Simulation summary

With r2SCAN+rVV10, we obtain for IrSiTe [P2/m] (spin polarization neglected) a formation energy of -0.4 eV per atom.

With r2SCAN+rVV10, we obtain for Ag2CuO(SeO3) [P-1] a volume of 14 Å³ per atom.